DFT results

When ZrNi<sub>2</sub>Cu (Pmmn, no. 59) is calculated with r2SCAN meta-GGA (remark: metallic, and in good metals electrons carry most of the heat), the bulk over shear modulus is 3.12, the longitudinal sound speed is 5.36 km/s, the transverse sound speed is 2.54 km/s, the mean sound speed is 2.86 km/s, the Debye temperature is 359 K and the minimum lattice thermal conductivity is 1.0 W/(m K). When Co<sub>3</sub>Ir<sub>7</sub> (C2/m, no. 12) is calculated with r2SCAN meta-GGA, the formation energy is 0.0 eV/atom. When Cs4PtAs2 (R-3m) is calculated with r2SCAN+rVV10, the hole mass (in the ab plane) is 5.4 m_e and the hole mass (along c) is 3.2 m_e. When Ca<sub>4</sub>SiP (P4/mmm, no. 123) is calculated with r2SCAN meta-GGA, the interband ε2 (3 eV) is 7.4 and the interband ε2 (5 eV) is 7.9. We ran r2SCAN meta-GGA on V<sub>2</sub>CrRu<sub>3</sub> (Cmmm, no. 65) and found that its states at the Fermi level per eV per atom of its element (V 3d) is 0.89, its states at the Fermi level per eV per atom of its element (Cr 3d) is 1.28 and its states at the Fermi level per eV per atom of its element (Ru 4d) is 0.52. When Zr2CuGa3 (Fmmm) is calculated with r2SCAN meta-GGA, the mean interband ε2 from 800 to 2500 nm is 26. We ran r2SCAN+rVV10 on CsNpPuCl<sub>6</sub> (C2/c, no. 15) and found that its electron density of states mass is 21 m_e, its effective density of conduction states at 300 K is 2.4e+21 per cm³, its distance to the next conduction band of its spin is 0.00 eV, its hole density of states mass is 18 m_e, its effective density of valence states at 300 K is 1.9e+21 per cm³ and its distance to the next valence band of its spin is 0.00 eV. We ran r2SCAN meta-GGA on MoFe<sub>2</sub>Pt (I-4m2, no. 119) and found that its states at Fermi level with spin-orbit coupling is 0.68 per eV per atom. We ran r2SCAN meta-GGA on Mn<sub>5</sub>S<sub>8</sub> (C2/m, no. 12) and found that its nearest neighbours (Mn–S) is 2.32 Å. When ordered Hf<sub>0.75</sub>Ti<sub>0.25</sub>Si (Pm, no. 6) is calculated with r2SCAN meta-GGA, the resistivity times mean free path along worst axis is 36.4 ×10⁻¹⁶ Ω m². We ran r2SCAN meta-GGA on Y<sub>3</sub>PdGa<sub>3</sub> (C2/m, no. 12) and found that its unscreened plasma energy of free electrons is 2.60 eV, its least unscreened plasma energy over polarisations is 1.60 eV, its lowest plasmon is 13.40 eV, its plasmonic quality −ε1/ε2 at 633 nm is 0.22, its sunlight absorbed by an opaque piece is 46 % and its daylight through a 10 nm film is 37 %. We ran r2SCAN+rVV10 on MoSeS (P-6m2) and found that its hole mass (in the ab plane) is 0.76 m_e and its hole mass (along c) is 1.0 m_e. We ran r2SCAN+rVV10 on CsAgMnSe2 (I-4m2) and found that its mean electron effective mass is 0.29 m_e. When ZnCoP<sub>2</sub>O<sub>7</sub> (C2, no. 5) is calculated with r2SCAN+U, the largest spin moment within a sphere is 2.63 μB. When Sr2Ir4GaSn3 (P-4m2) is calculated with r2SCAN meta-GGA, the mean Bader basin volume (Sr) is 18.2 Å³, the mean Bader basin volume (Ir) is 26.0 Å³, the mean Bader basin volume (Ga) is 15.5 Å³ and the mean Bader basin volume (Sn) is 19.7 Å³. We ran r2SCAN meta-GGA on La2Co5Zn12 (R-3m) and found that its electrons per atom (filled shells, Zn 3d) is 10 and its band centre from the Fermi level (filled shells, Zn 3d) is -7.51 eV. We ran r2SCAN+rVV10 on C13H21NO2 (P-1) and found that its mean electron effective mass is 3.60 m_e. When Ni<sub>2</sub>Ir (C2/m, no. 12) is calculated with r2SCAN meta-GGA, the elastic constant (C44) is 123 GPa, the elastic constant (C55) is 74.3 GPa, the elastic constant (C66) is 97.6 GPa, the elastic constant (C15) is 16.2 GPa, the elastic constant (C25) is -14.1 GPa and the elastic constant (C35) is -4.4 GPa. When Y<sub>5</sub>HfN<sub>6</sub> (C2/m, no. 12) is calculated with r2SCAN meta-GGA, the absorption of a small sphere in water (400 to 700 nm) is 4.8 μm²/μm³ and the absorption of a small sphere in water (700 to 1350 nm) is 26 μm²/μm³. When Rb<sub>4</sub>CePa<sub>3</sub>O<sub>12</sub> (Im-3m, no. 229) is calculated with r2SCAN meta-GGA, the volume is 17 Å³/atom. We ran r2SCAN meta-GGA on PdBi (P6<sub>3</sub>/mmc, no. 194) and found that its plasma frequency is 7.13 eV, its rms Fermi velocity is 10.4 ×10⁵ m/s, its resistivity times mean free path is 10.5 ×10⁻¹⁶ Ω m², its lowest plasma frequency is 6.79 eV, its highest plasma frequency is 7.30 eV and its resistivity times mean free path along best axis is 9.91 ×10⁻¹⁶ Ω m². When LiCa<sub>2</sub>ReN<sub>4</sub> (P2<sub>1</sub>/m, no. 11) is calculated with r2SCAN shifted to the HSE06 gap, the onset of direct absorption at 1 per μm is 3.52 eV, the calculated onset above band gap is 0.79 eV, the onset of direct absorption at 10 per μm is 3.82 eV, the direct absorption at 589 nm is 0.00 per μm and the efficiency of an ideal solar cell 0.5 μm thick by direct absorption is 1.4 %. We ran r2SCAN meta-GGA on V<sub>3</sub>Mn<sub>2</sub>Fe (P4/mmm, no. 123) and found that its mean Bader charge (V) is 0.65 e, its mean Bader charge (Mn) is -0.57 e and its mean Bader charge (Fe) is -0.80 e. When BaSn<sub>2</sub>F<sub>6</sub> (C2/c, no. 15) is calculated with r2SCAN meta-GGA, the energy above hull is 30 meV/atom, the cohesive energy is 4.53 eV/atom, the density is 5.20 g/cm³ and the formation energy with spin-orbit coupling is -2.991 eV/atom. We ran r2SCAN meta-GGA on Ni<sub>2</sub>IrZn<sub>4</sub> (I4/mmm, no. 139) and found that its states at Fermi level with spin-orbit coupling is 0.36 per eV per atom and its cohesive energy with spin-orbit coupling is 3.29 eV/atom. When CuGe2SiAs4 (Fmm2) is calculated with r2SCAN meta-GGA, the mean interband ε2 from 800 to 2500 nm is 5.8. When ordered Hf<sub>0.5</sub>Zr<sub>0.5</sub>Ni<sub>3</sub> (P6<sub>3</sub>/mmc, no. 194) is calculated with r2SCAN meta-GGA, the permittivity at 633 nm (ε1) is 13 and the permittivity at 633 nm (ε2) is 39. When Ba3PtSe2 (Immm) is calculated with r2SCAN+rVV10, the distance to the next valence band is 0.01 eV. When SnMgBaSb₂ (Cmc2₁, orthorhombic) is calculated with r2SCAN+rVV10, the states at Fermi level with spin-orbit coupling is 0.08 per eV per atom. When ScFe<sub>3</sub>Rh<sub>4</sub> (P4/mmm, no. 123) is calculated with r2SCAN meta-GGA, the colour CIELAB (L*) is 82, the colour CIELAB (a*) is 0.00, the colour CIELAB (b*) is 2 and the colour CIELAB (C*) is 2. We ran r2SCAN+U on Ca<sub>2</sub>Co<sub>3</sub>O<sub>8</sub> (P-1, no. 2) and found that its elastic constant (C44) is 34.2 GPa, its elastic constant (C55) is 69.6 GPa, its elastic constant (C66) is 73.0 GPa, its elastic constant (C14) is -3.9 GPa, its elastic constant (C15) is -4.6 GPa and its elastic constant (C16) is -4.8 GPa. We ran r2SCAN meta-GGA on Pd<sub>6</sub>As<sub>2</sub>Se (C2/m, no. 12) and found that its colour CIELAB (L*) is 79, its colour CIELAB (a*) is 1, its colour CIELAB (b*) is 4 and its colour CIELAB (C*) is 4.